DFT results

monoclinic AsNO (Cc) was studied in DFT-LDA, where its harmonic mean of the directional hole effective masses equals 1.628 m_0.
monoclinic InAlCl6 (C2) was studied in r²SCAN+rVV10, where its harmonic mean of the directional hole effective masses equals 2.072 m_0.